Simulation summary

We ran r2SCAN+U on monoclinic Ni2NbO5 in Cc and found that its density is 5.67 g/cc and its ΔE vs. competing phases is 82 meV per atom.
When Ta2OsC in P63/mmc is calculated with r2SCAN, the density is 16.97 g/cc, the ΔE vs. competing phases is 108 meV per atom, the E_coh is 8.35 eV/atom and the electronic DOS g(EF) is 0.57 per eV per atom.
When Nb4Si in P21/m is calculated with r2SCAN, the density is 7.71 g/cc, the ΔE vs. competing phases is 4 meV per atom, the E_coh is 6.47 eV/atom and the electronic DOS g(EF) is 0.65 per eV per atom. When Nb4Si (hexagonal) is measured, the density is 8.01 g/cm³ (theoretical density).
We ran r2SCAN+rVV10 on trigonal CoPt2Te4 in P-3m1 and found that its density is 9.47 g/cc, its ΔE vs. competing phases is 137 meV per atom, its E_coh is 4.12 eV/atom and its electronic DOS g(EF) is 0.56 per eV per atom.
When tetragonal BaHgSnTe4 in P4/nbm is calculated with r2SCAN+rVV10, the density is 6.03 g/cc, the ΔE vs. competing phases is 14 meV per atom and the E_coh is 3.07 eV/atom.
When tetragonal CrSb2O4 in P4_2/mbc is calculated with r2SCAN, the density is 6.07 g/cc, the ΔE vs. competing phases is 113 meV per atom, the E_coh is 4.44 eV/atom and the electronic DOS g(EF) is 0.16 per eV per atom.
We ran r2SCAN on orthorhombic CaTiRhAgBi3 in Pmm2 and found that its density is 8.89 g/cc, its ΔE vs. competing phases is 135 meV per atom, its E_coh is 3.54 eV/atom and its electronic DOS g(EF) is 0.38 per eV per atom.
When B8 MgTe is calculated with r2SCAN+rVV10, the density is 4.85 g/cc, the ΔE vs. competing phases is 23 meV per atom and the E_coh is 3.17 eV/atom. In the lab, MgTe (phase not stated) shows a cohesive energy of 2.86 eV per atom (heats of formation). In the lab, MgTe (wurtzite, P63mc) shows a density of 3.85 g/cm³.
We ran r2SCAN+rVV10 on PbSnPo2 in R-3m and found that its density is 8.81 g/cc, its ΔE vs. competing phases is 7 meV per atom and its E_coh is 3.10 eV/atom.
When tetragonal Al2WO6 in P4_2/mnm is calculated with r2SCAN+U, the density is 6.40 g/cc and the ΔE vs. competing phases is 4 meV per atom.
When orthorhombic CrVO4 in Pmn2_1 is calculated with r2SCAN+U, the density is 4.65 g/cc.
When monoclinic NiRh2Sb3 in C2/m is calculated with r2SCAN+rVV10, the density is 9.49 g/cc, the ΔE vs. competing phases is 14 meV per atom, the E_coh is 4.59 eV/atom and the electronic DOS g(EF) is 0.50 per eV per atom.
When orthorhombic MnZrO3 in Ibca is calculated with r2SCAN+U, the density is 5.13 g/cc and the ΔE vs. competing phases is 37 meV per atom.
When monoclinic Mg2Sc2Te5 in Cm is calculated with r2SCAN+rVV10, the density is 4.91 g/cc, the ΔE vs. competing phases is 20 meV per atom and the E_coh is 3.97 eV/atom.
We ran r2SCAN+rVV10 on monoclinic Bi2Ga4O8(O2) in P2_1/c and found that its density is 7.12 g/cc, its ΔE vs. competing phases is 45 meV per atom and its E_coh is 4.59 eV/atom.
We ran r2SCAN on rhombohedral Ba2ZnIrO6 in R-3m and found that its density is 7.56 g/cc, its ΔE vs. competing phases is 19 meV per atom and its E_coh is 4.96 eV/atom.